Q: What does isotropic Eliashberg theory in PBEsol give for cubic ReZn6 [Fm-3m]?
A: The superconducting T_c within the isotropic approximation to Eliashberg theory is 0.0 K.